HfPtS₄ in P2/m, -1.6% axial strain in the [001] direction by LDA → m_h* (harmonic average over directions) 0.515 mₑ
ZrV3O8 in C2/m by PBE → average volume per atom 10.7 Å3/atom
HfZrTi₂O₈ in C222 by PBE → average volume per atom 13.0 Å3/atom
Zn₅SSe₂Te₂ in R3m, +1.2% axial strain in the [112̄0] direction by PBE → unit-cell parameter a 4.148 angstrom, cell parameter along the c axis 50.64 angstrom, density 5.057 g/cm³, mean nearest-neighbor separation 2.483 angstrom, min. Te–1NN distance 2.606 angstrom, longest Te bond length in the first coordination shell 2.667 angstrom
Sr₂TaSnO₆ in P4/mmm by LDA (remark: doubtful) → density of states within about 0.2 eV of the Fermi energy 0.113 states/eV per atom
WMo in Cmme, at p = 3 GPa by PBEsol → lowest zone-centre optic mode frequency (negative when imaginary) 106.0 1/cm
AgAl3 in P4/mmm by WC → density of states within about 0.2 eV of the Fermi energy 0.321 states/eV per atom
Ag3Cu3Sn2 in Amm2, +1.6% biaxial strain in the (001) plane by LDA → density of states within about 0.2 eV of the Fermi energy 0.272 states/eV per atom